Simulation summary

compound & space group & theory & remark & calculated band gap [eV] \\
\hline
MoSeTe & P6$_3$mc & GW (G0W0@LDA) & doubtful & 0.86 \\